{"compound": "non-polar orthorhombic (Pbcn) ZrO2 with Sc on 12.5% of the cation sites and F on 6.25% of the anion sites", "system": "stress-free, one quasi-random Zr28Sc4O60F4 cell", "method": "DFT (PBEsol)", "remark": "not checked against measurements", "ΔE relative to the polar Pca2_1 phase [meV per formula unit]": 105.0}
{"compound": "Si-substituted ZrO2 with the tetragonal P42/nmc structure and an Si cation fraction of 3.12%", "system": "0 GPa, Zr31SiO64 quasirandom supercell, single configuration", "method": "r2SCAN+rVV10", "remark": "this method missed its lab check", "ΔE relative to the polar Pca2_1 phase [meV per formula unit]": -19.8}
{"compound": "In,Ta:Hf0.5Zr0.5O2, orthorhombic Pbcn, 12.5% In + 12.5% Ta on cation sites", "system": "0 GPa, Hf12Zr12In4Ta4O64 quasirandom supercell, single configuration", "method": "HSE06 on r2SCAN+rVV10 geometries", "remark": "not checked against measurements", "ΔE relative to the polar Pca2_1 phase [meV per formula unit]": -32.0}
{"compound": "Y,Ta co-doped antipolar orthorhombic Pbca HfO2 with 6.25% Y and 6.25% Ta on the cation sites", "system": "0 GPa, Hf28Y2Ta2O64 quasirandom supercell, single configuration", "method": "r2SCAN+rVV10", "remark": "not checked against measurements", "ΔE relative to the polar Pca2_1 phase [meV per formula unit]": -19.2}
{"compound": "Ce:ZrO2, tetragonal P42/nmc, 12.5% cation-site substitution, dopants ordered into adjacent cation planes in turn perpendicular to the polar-phase c axis", "system": "Zr28Ce4O64 supercell, zero stress", "method": "HSE06 on r2SCAN+rVV10 geometries", "remark": "the same calculation in r2SCAN+rVV10 missed its lab check", "ΔE relative to the polar Pca2_1 phase [meV per formula unit]": 9.2}
{"compound": "substoichiometric antipolar Pbca Hf0.25Zr0.75O2 missing 1.56% of its oxygen atoms, with the vacancies uncompensated", "system": "0 GPa, Zr24Hf8O63 quasirandom supercell, single configuration", "method": "HSE06 on r2SCAN+rVV10 geometries", "remark": "not checked against measurements", "ΔE relative to the polar Pca2_1 phase [meV per formula unit]": -10.2}
{"compound": "aluminum and yttrium co-doped monoclinic ZrO2 (P21/c) on 3.12% and 3.12% of cation sites respectively, with 1.56% of O sites vacant for charge compensation", "system": "0 GPa, Zr30AlYO63 quasirandom supercell, single configuration", "method": "DFT (PBEsol)", "remark": "not checked against measurements", "ΔE relative to the polar Pca2_1 phase [meV per formula unit]": -49.0}
{"compound": "Y,Sc-codoped t-ZrO2 (P42/nmc) with 6.25% Y and 6.25% Sc on the cation sublattice and 3.12% of O sites vacant for charge compensation", "system": "0 GPa, Zr28Y2Sc2O62 quasirandom supercell, single configuration", "method": "DFT (PBEsol)", "remark": "the same calculation in r2SCAN+rVV10 missed its lab check; a more distorted form of the stress-free polar phase is lower", "ΔE relative to the polar Pca2_1 phase [meV per formula unit]": -22.2}
{"compound": "HfO2 with the monoclinic P21/c structure, Yb acceptors on 6.25% of the cation sublattice, O-site vacancies (1.56%) providing charge compensation", "system": "0 GPa, Hf30Yb2O63 quasirandom supercell, single configuration", "method": "r2SCAN+rVV10", "remark": "not checked against measurements", "ΔE relative to the polar Pca2_1 phase [meV per formula unit]": -37.3}
{"compound": "tetragonal (P42/nmc) HfO2 with La on 6.25% of the cation sites, Ce on 3.12% of the cation sites and compensating vacancies on 1.56% of the O sites", "system": "stress-free, one quasi-random Hf29La2CeO63 cell", "method": "DFT (LDA)", "remark": "the same calculation in r2SCAN+rVV10 missed its lab check; the tetragonal cell is distorted, and is tetragonal only on average", "ΔE relative to the polar Pca2_1 phase [meV per formula unit]": -2.5}
{"compound": "ZrO2 with the monoclinic P21/c structure, Be acceptors on 6.25% of the cation sublattice, O-site vacancies (3.12%) providing charge compensation", "system": "0 GPa, Zr30Be2O62 quasirandom supercell, single configuration", "method": "DFT (LDA)", "remark": "not checked against measurements", "ΔE relative to the polar Pca2_1 phase [meV per formula unit]": -46.5}
{"compound": "monoclinic (P21/c) ZrO2 with Ga on 12.5% of the cation sites and Ta on 12.5% of the cation sites", "system": "stress-free, one quasi-random Zr24Ga4Ta4O64 cell", "method": "DFT (PBEsol)", "remark": "not checked against measurements", "ΔE relative to the polar Pca2_1 phase [meV per formula unit]": -51.2}